We ran r²SCAN on MnFeCoNi5 [#25] and found that its magnetic moment is 1.41 μB per atom.

We ran PBE+U on Mn3NiSiO7 [#173] and found that its magnetic moment is 1.25 μB per atom.

When CoNiAl2 [#123] (-3.6% biaxial strain in the (110) plane) is calculated with PBE, the magnetic moment is 0.00 μB per atom.

Experiment gives Fe (bct, I4/mmm) a saturation moment per atom of 2.2 μB (40 K, 0.8 nm film on MgO(001), Au capped, polarised neutron reflection). We ran PBE on Fe [#139] (-3.6% biaxial strain in the (110) plane) and found that its magnetic moment is 0.00 μB per atom.

When TbAl4 [#74] (-3% biaxial strain in the (001) plane) is calculated with r2SCAN+D3(BJ), the magnetic moment is 1.19 μB per atom.

When Cu2Co3MoO8 [R-3m] is calculated with PBE+U, the magnetic moment is 0.50 μB per atom.

We ran TPSS on Hf2ZrMoO8 [#38] and found that its magnetic moment is 0.17 μB per atom.

We ran r²SCAN on Ru2RhCo [#25] (+3% biaxial strain in the (001) plane) and found that its magnetic moment is 0.00 μB per atom.